Q: What does r2SCAN meta-GGA give for TiV5Sb2 (titanium vanadium antimonide) [P-4m2]?
A: The resistivity from phonons at 300 K (in the basal plane) is 104.6 μΩ cm, the resistivity from phonons at 300 K (along c) is 83.78 μΩ cm, the electron-phonon coupling constant λ is 0.715 and the electrons' mean free path at 300 K is 1.722 nm.

Q: What does r2SCAN meta-GGA give for TiTaNb2Mo4 intermetallic [R-3m]?
A: The resistivity from phonons at 300 K (in the basal plane) is 13.08 μΩ cm, the resistivity from phonons at 300 K (along c) is 13.53 μΩ cm, the electron-phonon coupling constant λ is 0.588 and the electrons' mean free path at 300 K is 6.006 nm.

Task: estimate the r2SCAN meta-GGA result for Ta2PtAl3 intermetallic [P6_3/mmc].
Answer: resistivity from phonons at 300 K (in the basal plane) 32.15 μΩ cm, resistivity from phonons at 300 K (along c) 11.85 μΩ cm, electron-phonon coupling constant λ 0.159 and electrons' mean free path at 300 K 12.71 nm

Task: estimate the r2SCAN meta-GGA result for NbCuIn2 intermetallic [P4/mmm].
Answer: resistivity from phonons at 300 K (in the basal plane) 10.11 μΩ cm, resistivity from phonons at 300 K (along c) 8.718 μΩ cm, electron-phonon coupling constant λ 0.133 and electrons' mean free path at 300 K 22.23 nm